Calculated properties

compound, theory, energy per unit interface area [J m-2]
Ta2Ni on ZnO(000-1), r²SCAN, -1.49